crystal  system  theory  remark  result
organosilicate glass (SiCOH) with CH3/Si = 2/3 (Si27C18O45H54 model)  one CH4 molecule, deepest energy well in a single cell, centered 1.04 Å from the closest atom of the undisturbed matrix, with a closest H–H contact of 2.46 Å  r2SCAN on r2SCAN+rVV10 geometries  not checked against measurements; the glass is a bond-switching model  ΔE_sol (free gas → dissolved state, negative if exothermic) -0.02 eV
bare bixbyite In2O3(111)  reaction In* + 3 HCl(g) + 2 CO(g) → In vacancy holding 3 H + InCl3(CO)2(g) at a top In atom (originally bonded to 5 O), 1.78 nm² cell  ωB97M-V//r2SCAN+rVV10  not checked against measurements  overall reaction energy per atom removed -1.95 eV
zinc-blende silicon carbide  W-on-C substitution  DD-RSH-CAM  a further charge may be stable  lowest thermodynamically stable charge state 0.00 e
CH3 overlayer on Ru(0001)  simulation cell of 1.02 nm² in the surface plane  r2SCAN+rVV10//rev-vdW-DF2  -  mean adsorption energy per adsorbate at 1.0 per nm² (negative values mean binding) -2.46 eV; mean adsorption energy per adsorbate at 2.9 per nm² (negative values mean binding) -2.42 eV; mean adsorption energy per adsorbate at 3.9 per nm² (negative values mean binding) -2.40 eV; mean adsorption energy per adsorbate at 5.9 per nm² (negative values mean binding) -2.29 eV; mean adsorption energy per adsorbate at 6.9 per nm² (negative values mean binding) -2.24 eV; mean adsorption energy per adsorbate at 7.9 per nm² (negative values mean binding) -2.20 eV
AlEt3 adsorbed on Si0.5Ge0.5(100), with OH on each dimer's Si and H on its Ge, on alternate sides of the row  coverage 0.82 per nm², intact  r2SCAN+rVV10  one random arrangement of the alloy; at best metastable, as a reacted form is lower in r2SCAN+rVV10  slab deformation energy 0.13 eV; adsorbate distortion energy 0.35 eV; interaction energy of the strained adsorbate and surface in the distortion/interaction analysis -1.98 eV; non-local van der Waals contribution to the adsorption energy -0.45 eV
pristine NiSi(010) in the Pnma setting with b as the smallest lattice parameter  F atom (in C4F5; bonded to C; F-C 1.42 Å; one of 4 alike) of reacted hexafluorobutadiene (split into C4F5 (on Ni and Si) and F (on Si)), adsorbate coverage of 0.89 per nm²  RPBE ΔSCF on r2SCAN+rVV10 geometries  not checked against measurements; the thin slab distorts; the surface is metastable, as it has a lower form; other products may be lower  F 1s CLS w.r.t. C-bound F in C4F6(g) (heavy-neighbour distance 1.31 Å, adsorbate-free surface WF added) -4.33 eV
interstitial hydrogen in amorphous indium gallium zinc oxide (In:Ga:Zn = 1:3:6)  average over sites  HISS + transition-state theory with r2SCAN prefactors  a learned potential made the glass; not checked against measurements; only 15 of 32 sites gave a value; a larger cell would probably lower r2SCAN's barrier at most sites  log10 k_hop(100 °C) in s⁻¹, minimum-Ea transfer of H from a metal cation to a lattice oxygen giving OH, charge state -1 -5.2; log10 k_hop(250 °C) in s⁻¹, minimum-Ea transfer of H from a metal cation to a lattice oxygen giving OH, charge state -1 0.0; log10 k_hop(400 °C) in s⁻¹, minimum-Ea transfer of H from a metal cation to a lattice oxygen giving OH, charge state -1 3.0
non-crystalline InGaZnO4  O atom (bonded to 2 In and 2 Zn; 3.12 Å from the defect) at interstitial H (charge +1; as a hydroxyl; nearest metals Zn at 2.2 Å, In at 2.5 Å, In at 2.6 Å, Ga at 2.6 Å and In at 2.7 Å)  r2SCAN  not checked against measurements; a learned potential made the glass; without the cell's charged background, about 0.2 eV higher per unit of positive charge; with the core hole its sign may differ  O 1s BE shift (initial state only) vs. mean O BE of the defect-free film 0.12 eV; O 1s binding energy shift in the initial-state approximation, relative to the same atom without the defect 0.04 eV
amorphous In-Ga-Zn oxide (In:Ga:Zn = 3:2:1)  In atom (bonded to 6 O; 3.69 Å from the defect) at an O vacancy holding two H (charge +2; as one H on metal and a hydroxyl; the missing O was bonded to 2 In and 1 Zn; nearest metals In at 1.9 Å, Zn at 2.3 Å, In at 2.6 Å, Ga at 2.9 Å and Ga at 3.3 Å)  LAK on r2SCAN geometries  such values missed their lab check, which had only other elements; a learned potential made the glass  C_Q (e²qQ/h) of ¹¹⁵In -154 MHz
gas-phase dissociative electron attachment e⁻ + ZnMe(tBu) → Zn(tBu) + CH3⁻  -  PBE0-D3(BJ)//ωB97X-D3(BJ)  not checked against measurements  reaction threshold energy from thermochemistry at 0 K 2.91 eV
gas-phase dissociative ionization e⁻ + HfF(NMe2)2 → HfF(NMe2)⁺ + NMe2 + 2 e⁻  -  ωB97M-V//ωB97X-D3(BJ)  not checked against measurements  reaction threshold energy from thermochemistry at 0 K 10.31 eV
one Ni atom on suspended single-layer h-BN with a 21.8° tilt GB made of 5-7 rings, B-B bonded  -  RPBE on r2SCAN+rVV10 geometries  the same calculation in r2SCAN+rVV10 missed its lab check  adsorption energy at the most stable site, relative to the isolated atom (positive = bound) 1.43 eV; transition-state energy for penetration relative to the free atom 0.29 eV; energy of the lowest-energy site referenced to the adatom on the pristine sheet -1.00 eV; energy of the penetration transition state referenced to the adatom on the pristine sheet 0.72 eV
bare (110) face of molybdenum  bis(ethylcyclopentadienyl)ruthenium adsorbed on a full inhibitor layer of acetic acid (bound by AcOH → C2H3O* + O* + ½ H2; 3.9 per nm²), less one molecule per cell,, 1.54 nm² supercell, gas pressure 10 Pa  transition-state theory on rev-vdW-DF2//r2SCAN+rVV10  not checked against measurements; with estimated vibrations  log10 of the equilibrium fractional coverage by the intact molecule at 250 °C, ignoring reactions -5.1
H interstitial in an amorphous In-Zn mixed oxide (In:Zn = 1:3 by moles of metal)  153-atom model no. 7, EF = E_CBM, chemical potential from ½H2  HSE06 (relaxed in HSE06)  a learned potential made the glass; the activation energy is too high, to judge by measurements; the highest saddle's energy is only estimated  formation plus migration energy for long-range diffusion, from the lowest-energy site, charge state +1 -0.02 eV
CH3CNCH3(a) → CH3CNCH2(a) + H(a) on RhAl(110)-Al/Rh  -  optB88-vdW//rev-vdW-DF2  not checked against measurements  reaction energy for separately adsorbed reactants and products 0.67 eV
gas-phase dissociative electron attachment e⁻ + ZrCl2(OMe) → ZrCl(OMe) + Cl⁻  -  CCSD(T)//ωB97X-D3(BJ)  not checked against measurements; a ground state's spin is unsure  reaction threshold energy from thermochemistry at 0 K 1.88 eV